Computed values

According to HSE06 ΔSCF on r²SCAN+rVV10 geometries, a surface Ti atom (bonded to 5 O, and to Cl of the adsorbate; 1.3 Å below the adsorbate-free surface's top heavy atom; one of 3 alike) beside the adsorbed product of the step TiCl4 → TiCl3* + Cl* on bare (110) surface of rutile TiO2 (coverage 0.87 per nm²) (remark: its lab check passed, but had no case like this; the product may have lower forms; less sure, as electrons probably drifted into a level that the hole pulls down; less sure for a transition metal in a compound) has a Ti 2p3/2 BE shift from the substrate signal of 0.17 eV.
At the r²SCAN ΔSCF on r²SCAN+rVV10 geometries level, a Ti atom (in C4H13N2OTi; bonded to O and 2 N, and to 2 O of the surface) of the adsorbed product of the step O-Ti(NMe2)3* + H2O → O-Ti(NMe2)2(OH)* + HNMe2 (earlier: Ti(NMe2)4 binds at O-H and loses NMe2 as HNMe2) on amorphous Ta2O5 with 4.7 OH groups/nm² (coverage 0.79 per nm²) (remark: not checked against measurements; one small patch, and a learned potential made the glass; the surface is metastable, as it has a lower form; the product may have lower forms; less sure for a transition metal in a compound) shows a core-level Ti 2p3/2 binding-energy shift (relative to Ti bonded to 4 N in gaseous Ti(NMe2)4) of 1.01 eV, an initial-state part of the Ti 2p3/2 shift (relative to Ti bonded to 4 N in gaseous Ti(NMe2)4) of 1.66 eV and a final-state (screening) part of the Ti 2p3/2 shift (relative to Ti bonded to 4 N in gaseous Ti(NMe2)4) of -0.65 eV.
According to HSE06 ΔSCF on r²SCAN+rVV10 geometries, a Ti atom (in C12H21O5Ti; bonded to 2 O and 3 C, and to O of the surface) of the adsorbed product of the step O-Ti(C5Me5)(OMe)2* + O3 → O-Ti(OMe)2(C5Me5O3)* (earlier: Ti(C5Me5)(OMe)3 binds at O-H and loses OMe as MeOH) on α-cristobalite SiO2(101) surface with 4.9 single silanol groups per nm² (coverage 0.61 per nm²) (remark: not checked against measurements; the product may have lower forms; less sure for a transition metal in a compound) has a core-level Ti 2p3/2 binding-energy shift (relative to Ti bonded to 3 O and 5 C in gaseous Ti(C5Me5)(OMe)3) of 0.85 eV.
At the r²SCAN ΔSCF on r²SCAN+rVV10 geometries level, a Ti atom (in Cl3Ti; bonded to 3 Cl, and to 3 Pd of the surface) of the adsorbed product of the step TiCl4 → TiCl3* + Cl* on bare Pd(111) surface (coverage 0.95 per nm²) (remark: not checked against measurements; the product may have lower forms; less sure for a transition metal in a compound) shows a XPS chemical shift of Ti 2p3/2 vs. Ti bonded to 4 Cl in TiCl4(g) (adsorbate-free surface work function added) of -4.39 eV, a Ti 2p3/2 binding-energy shift excluding final-state relaxation, with the pre-adsorption surface work function added (reference: Ti bonded to 4 Cl in gas-phase TiCl4) of -0.95 eV and a final-state (FS) term of the Ti 2p3/2 CLS (ref. Ti bound to 4 Cl in TiCl4 gas, adsorbate-free surface WF added) of -3.44 eV.
According to r²SCAN ΔSCF on r²SCAN+rVV10 geometries, a surface Ti atom (bonded to H and 8 Si, and to C of the adsorbate; level with the adsorbate-free surface's top heavy atom) beside intact adsorbed Ta(NtBu)(NEt2)3 on TiSi2(001) (Strukturbericht C54, clean surface) (coverage 0.64 per nm²) (remark: its lab check passed, but had no case like this; the thin slab distorts; the surface is metastable, as it has a lower form; partly dissociated, with a bond stretched by over 18%; at best metastable, as a reacted form is lower; a bond of the surface opens) has a Ti 2p3/2 BE shift from the substrate signal of 0.39 eV, an initial-state part of BE(Ti 2p3/2) − BE(substrate Ti 2p3/2) of 0.72 eV and a final-state component of the Ti 2p3/2 CLS (referenced to the substrate line) of -0.33 eV.
At the PBEsol ΔSCF on r²SCAN+rVV10 geometries level, a surface Ti atom (bonded to 5 N, and to Cl of the adsorbate; level with the adsorbate-free surface's top heavy atom; one of 4 alike) beside the adsorbed product of the step TaCl5 → TaCl4* + Cl* on bare TiN (100) substrate (coverage 0.86 per nm²) (remark: its lab check passed, but had no case like this; the product may have lower forms) shows a Ti 2p3/2 BE shift from the substrate signal of 0.07 eV.